Crystal & Symmetry & Functional & Energy separation ΔE to the next valence band [eV] \\
\hline
TlSb(CO3)2 & C2/c & r2SCAN+rVV10 & 0.00 \\
BaAg$_2$MgF$_6$ & No. 14 & r²SCAN & 0.00 \\
RbPrBeF$_6$ & No. 11 & r²SCAN & 0.00 \\
C5H8O3S & P-1 & r2SCAN+rVV10 & 0.01 \\
C$_8$H$_{12}$Cl$_4$N$_4$S$_2$Zn & No. 2 & r2SCAN+rVV10 & 0.03 \\
AgTeS & No. 1 & r2SCAN+rVV10 & 0.70 \\
Sr$_2$BiAlSe$_5$ & No. 36 & r2SCAN+rVV10 & 0.13 \\
Sr2TmTaO6 & P21/c & r²SCAN & 0.00 \\